DFT results

formula, system, method, remark, "energy change from the stoichiometric interface (relative to F2 at 0 K, uncorrected) [eV per F added]"
short-circuited Ru(0001)/Pca2_1-HfO2(111)/Ru(0001) heterostructure, "6 cation planes thick, hcp Ru strained to fit the film, abrupt single-domain model, polarization counted from cubic fluorite, with 1/2 F added for each outermost cation at its top interface, polarized toward the top interface", PBEsol on r2SCAN+rVV10 geometries, not checked against measurements; includes any change in the interface's reconstruction, -3.39